First-principles data

* monoclinic MnNi4Ga (space group C2/m): r2SCAN formation energy -0.21 eV per atom
* Nb2Zn3Al3 (space group Pmmm): r2SCAN mean Bader charge (Nb) 0.09 e, mean Bader charge (Zn) -0.53 e, mean Bader charge (Al) 0.47 e